Q: What does HSE06 give for the Si-vacancy pair (Si_Hf–V_O) in hafnium oxide (HfO2) (Pca21, #29) (charge -1, spin 1/2, on the O site with 3 Hf at a mean 2.10 Å, about C1 symmetry, nucleus: Hf with 6 O at 2.00 to 2.29 Å, 3.28 Å from the atom with the most spin) (remark: the electron may be partly the host's own; the isotropic part lacks core polarization)?
A: The isotropic hyperfine coupling constant of ¹⁷⁷Hf is 40.4 MHz and the dipolar ¹⁷⁷Hf hyperfine coupling constant T (A∥ = a_iso + 2T) is 3.78 MHz.